Calculated properties

According to DFT (r2SCAN), SiSe (Pnma) (no spin) has a mass density of 3.84 g/cm^3 and a cohesion energy of 3.56 eV atom⁻¹.